B2 IrAl by PET-MAD-S 1.6 (machine-learned potential) => volume 13.5 Å³/atom
NbW2 (I4/mmm) by PET-MAD-S 1.6 (machine-learned potential) => volume 16.6 Å³/atom